Computed values

| Formula | Space group | Functional | Remark | Lattice parameter a [angstrom] |
|---|---|---|---|---|
| CdSnO3 | C2/m | DFT (PBEsol) | doubtful | 11.89 |